Computed values

Q: What does PBE0-D3(BJ)//ωB97X-D3(BJ) give for the gas-phase dissociative electron attachment e⁻ + ZrCpH3 → ZrCpH2 + H⁻ (remark: not checked against measurements)?
A: The thermochemical threshold energy at 0 K is 2.39 eV.